Calculated properties

According to r²SCAN, Pd4Sb4Sc3Ti in No. 215 has a ΔE_f of -0.99 eV/atom.

At the r2SCANh level, CeTaN3 in Pnma shows a ΔE_f of -1.53 eV/atom.

At the r²SCAN level, Nb2Cr4C3 in P4/nmm shows a ΔE_f of -0.24 eV/atom.

According to r2SCAN+rVV10, GaGe4Rb12S18V in No. 8 has a ΔE_f of -1.18 eV/atom.

At the r²SCAN level, Ba3InSb4Y in No. 33 shows a ΔE_f of -1.12 eV/atom.

According to r²SCAN, N2S3Sr2Zr2 in No. 12 has a ΔE_f of -2.03 eV/atom.

According to r²SCAN, LaMnNiSi2 in No. 129 has a ΔE_f of -0.72 eV/atom.

According to PBEsol, H2Hf2Mg3N6O2Ta2 in No. 166 has a ΔE_f of -1.63 eV/atom.

According to r²SCAN, LaCuZrN2 in P3m1 has a ΔE_f of -0.99 eV/atom.

At the r2SCAN+rVV10 level, Co3MnSe4 in No. 8 shows a ΔE_f of -0.40 eV/atom.

At the r²SCAN level, Ge2La3Nb2 in No. 129 shows a ΔE_f of -0.56 eV/atom.

At the r²SCAN level, Au3BaGaS4 in No. 15 shows a ΔE_f of -0.85 eV/atom.

At the r²SCAN level, CrGe2V in No. 12 shows a ΔE_f of -0.12 eV/atom.

At the r2SCAN+rVV10 level, Au5MoP4 in No. 123 shows a ΔE_f of 0.03 eV/atom.

At the r²SCAN level, SrBeI4 in I41/a shows a ΔE_f of -1.24 eV/atom.

According to r²SCAN, CaNbO3 in No. 161 has a ΔE_f of -3.04 eV/atom.

At the r2SCAN+rVV10 level, BiGeO7Ru in No. 1 shows a ΔE_f of -1.30 eV/atom.

According to r²SCAN, OsTcTe4 in No. 14 has a ΔE_f of -0.12 eV/atom.

According to r2SCAN+rVV10, OSZn2 in No. 143 has a ΔE_f of -1.27 eV/atom.

At the r2SCANh level, B15Bi2K7O30Pb in No. 155 shows a ΔE_f of -2.40 eV/atom.

At the r²SCAN level, AlNaPd2 in No. 225 shows a ΔE_f of -0.45 eV/atom.

At the r²SCAN level, V10Si6B in P-31m shows a ΔE_f of -0.67 eV/atom.

According to HSEsol, Cs2NbRbSe4 in No. 62 has a ΔE_f of -1.28 eV/atom.

According to r2SCAN+U, CoLa2O6Sr in No. 14 has a ΔE_f of -2.76 eV/atom.